Computed values

Q: What does Stillinger-Weber (force field) give for CdHgZnTe3 [Imm2, #44] (remark: without LO-TO splitting)?
A: The maximum zone-center phonon frequency (no LO-TO splitting) is 258 1/cm.

Task: estimate the LDA result for Cs2AgGaCl6 [P-3m1, #164] (remark: without LO-TO splitting).
Answer: maximum zone-center phonon frequency (no LO-TO splitting) 279 1/cm

Task: estimate the LDA result for ZrSnS2Se2 [P2/m, #10] (remark: without LO-TO splitting).
Answer: maximum zone-center phonon frequency (no LO-TO splitting) 309 1/cm

Q: What does MACE-MPA-0 (machine-learned potential) give for VSnH [P-6m2, #187] (remark: doubtful: it relaxed to a cell whose proportions differ from the given one's by over 8%; without LO-TO splitting)?
A: The maximum zone-center phonon frequency (no LO-TO splitting) is 1226 1/cm.

Q: What does MACE-MPA-0 (machine-learned potential) give for ZrPtSi2 [Pmn2_1, #31] (remark: without LO-TO splitting)?
A: The maximum zone-center phonon frequency (no LO-TO splitting) is 315 1/cm.

Q: What does MACE-MPA-0 (machine-learned potential) give for Y2ScAlO6 [R-3] (remark: without LO-TO splitting)?
A: The maximum zone-center phonon frequency (no LO-TO splitting) is 679 1/cm.

Q: What does MACE-MPA-0 (machine-learned potential) give for PtNiGeSi [P2_1/m, #11] (remark: without LO-TO splitting)?
A: The maximum zone-center phonon frequency (no LO-TO splitting) is 327 1/cm.

Q: What does PBEsol give for Ni2CuAl [Pmm2, #25] (remark: without LO-TO splitting)?
A: The maximum zone-center phonon frequency (no LO-TO splitting) is 320 1/cm.

Task: estimate the PET-OMat-S (machine-learned potential) result for PtPdGe2 [Pmc21] (remark: without LO-TO splitting).
Answer: maximum zone-center phonon frequency (no LO-TO splitting) 233 1/cm

Task: estimate the PBEsol result for PbCdTe2 [R-3m] (remark: without LO-TO splitting).
Answer: maximum zone-center phonon frequency (no LO-TO splitting) 113 1/cm

Task: estimate the PBE result for IrRhZnGe [F-43m] (remark: without LO-TO splitting).
Answer: maximum zone-center phonon frequency (no LO-TO splitting) 203 1/cm

Q: What does LDA give for RuNiAl6 [P-6m2] (remark: without LO-TO splitting)?
A: The maximum zone-center phonon frequency (no LO-TO splitting) is 416 1/cm.